Calculated properties

orthorhombic Cs2BeTiTe4 [Fddd, No. 70] by r²SCAN+rVV10 -> mean atomic volume 38.5 Å³/atom
monoclinic LaBiCl6 [C2/m, No. 12] by hybrid DFT (HSE06) -> calculated minimum direct band gap 4.71 eV, calculated electronic band gap Eg with SOC included 3.58 eV, calculated minimum vertical band gap in the presence of SOC 3.58 eV